Computed values

LAK on r2SCAN+rVV10 geometries predicts that γ-InSe (R3m) with Si on 2% of the In sites (3.4×10²⁰ cm⁻³) (bulk layered crystal, periodic array of neutral dopants, site beside 3 Se and 1 In (in its layer's lower half, along z), at the undoped r2SCAN+rVV10 lattice, site symmetry 3m, no spin-orbit coupling) (remark: the same calculation in HSE06 missed its lab check; another form is close in energy, and other methods may prefer it; the sampled k-points may miss some valleys) has an optical effective mass of the electrons of 0.356 m_e and a unscreened plasma energy of 1.15 eV.

TASK on r2SCAN geometries predicts that CdTe (F-43m) with Br replacing 6.25% of the Te atoms (9.0×10²⁰ cm⁻³) (periodic array of neutral dopants, at the undoped r2SCAN+rVV10 lattice, no spin-orbit coupling) (remark: the same calculation in HSE06 missed its lab check; the sampled k-points may miss some valleys) has an optical effective mass of the electrons of 0.424 m_e and a unscreened plasma energy of 1.71 eV.